Calculated properties

CsSr4YAs4 (P21/m); DFT (r2SCAN); ΔEf -1.23 eV per atom
Ga₂SiTe₅ (No. 12); r2SCAN+rVV10; ΔEf -0.24 eV per atom
Mg3Te2Se (Cc); r2SCAN+rVV10; ΔEf -1.16 eV per atom
sodium lithium mercury germanide NaLiHgGe (No. 2); r2SCAN+rVV10; ΔEf -0.19 eV per atom
lanthanum scandium hafnium oxide LaScHfO₅ (No. 4); DFT (r2SCAN); ΔEf -3.79 eV per atom
WBC (Pnma); DFT (r2SCAN); ΔEf 0.14 eV per atom
scandium indium nitride ScInN (No. 129); DFT (r2SCAN); ΔEf -1.23 eV per atom
intermetallic PtGa₂ (No. 62); DFT (r2SCAN); ΔEf -0.52 eV per atom